DFT (r2SCAN) predicts that a neutral Ru vacancy in RuNi (space group R-3m) (32-atom cell) has a mean outward shift of the defect site's first shell of neighbours of -0.044 Å and a largest shift of a host atom of 0.072 Å.
DFT (PBEsol) predicts that the neutral point defect N_P in Al4N3P (space group P-43m, no. 215) (64-atom cell) has a calculated gap between filled and empty levels of 0.000 eV.
DFT (PBEsol) predicts that the neutral point defect Al_Pt in Al2PtRh (space group P4/mmm, no. 123) (under -2.25% of biaxial strain in the (001) plane, 32-atom cell, from the pure elements) has a formation energy of 1.60 eV.
DFT (PBEsol) predicts that a 2D form of AsNbS4 (space group Cm, no. 8) (2 layers) has a calculated band gap of 0.00 eV.
SCAN predicts that the neutral point defect V_Ga (4-fold site) in AlGaNAs (space group P3m1, no. 156) (32-atom cell, from the pure elements) (remark: doubtful: it includes the strain energy of another functional's geometry) has a formation energy of 0.25 eV.
GFN1-xTB (tight binding) gives the point defect Ga_Si (3-fold site) in GeSi2C3 (space group P3m1, no. 156) (1 in 8) a calculated widest gap near the Fermi level of 1.231 eV and a calculated gap between filled and empty levels of 0.000 eV.
hybrid DFT (HSE06) predicts that the neutral point defect Ir_i in IrK4O4 (space group I4/m, no. 87) (36-atom cell) (remark: doubtful) has a calculated widest gap near the Fermi level of 1.117 eV.
DFT (r2SCAN) predicts that the (100) surface of In5PAs4 (space group I-4m2) (8.6 Å film) has an electron affinity of 3.97 eV.
hybrid DFT (HSE06) gives the ordered MgTe0.25Se0.75 (11-20) surface (space group R3m, no. 160) (6.5 Å film) an ionization energy of 6.25 eV.
DFT-LDA gives TiBr3Cl (space group C2, no. 5) a hole mass (harmonic mean over directions) of 0.847 m_e.
DFT (PBE) gives the point defect S_N (site 2 of 2) in delta3-molybdenum mononitride (1 in 16) (remark: doubtful: it includes the strain energy of another functional's geometry) a substitution energy of 1.73 eV.
DFT (PBEsol) gives silicon carbide (SiC) (space group P63/mmc, no. 194) a lattice constant a of 2.855 Å and a lattice constant c of 4.738 Å.
r²SCAN+D3(BJ) predicts that a 2D form of AsSbCl3I3 (space group P3, no. 143) (1 layer) (remark: doubtful) has an ionization energy of 7.04 eV.
DFT (PBE) gives the CoFeSi4 (11-20) surface (space group R-3m, no. 166) (3.8 Å film) (remark: doubtful) a work function of 4.75 eV.
PET-OMAD-S (machine-learned potential) gives a neutral S vacancy (next to 1 Mo and 2 Re) in a sheet of NbMoReS6 (27-atom cell, from the pure elements) a formation energy of 2.06 eV.
DFT (PBE) gives the neutral point defect Sn_Si (site 4 of 5) in SnSi5Ge6 (space group Cm, no. 8) (36-atom cell) a mean outward shift of the defect site's first shell of neighbours of 0.166 Å and a largest shift of a host atom of 0.171 Å.
DFT-LDA predicts that Mg substituting for Bi in a sheet of BiSbSeTe2 (1 in 4) (remark: doubtful) has a work function of 5.25 eV.
DFT (r2SCAN) gives InCr2 (space group I4/mmm, no. 139) a volume of 14.3 Å³/atom.
PET-OMat-S+D3(BJ) (machine-learned potential) predicts that the ZnHg2TeS2 (100) surface (space group Imm2, no. 44) (6.4 Å film) has a surface energy of 0.40 J/m2.
DFT (PBEsol) gives ordered InP0.5As0.5 (space group R-3m, no. 166) a volume of 21.4 Å³/atom.
vdW-DF-cx predicts that a sheet of Hf2ZrSe6 (space group C2/m) (1 layer) has an electron affinity of 5.15 eV.
DFT (PBEsol) predicts that P substituting for S (next to 5 Pb and 1 Sn) in Pb5SnS3Se3 (space group P1) (1 in 6) has a lattice constant a of 4.191 Å, a lattice constant b of 7.290 Å, a lattice constant c of 11.19 Å, a mean distance from the doped site to its 6 nearest neighbours of 2.872 Å and a change in volume per atom of -1.123 %.
PBE+D3(BJ) predicts that a sheet of NbMoSe4 (space group Pmmn) (1 layer) has a mean distance to the nearest neighbour of 2.555 Å, a height between the outermost atoms of 3.386 Å, a lattice constant a of 3.364 Å and a lattice constant b of 5.830 Å.
DFT (PBEsol) gives Si3GeCSn (space group P1, no. 1) (remark: doubtful: the gap is so narrow that the bands may be inverted) a hole mass (harmonic mean over directions) of 0.242 m_e.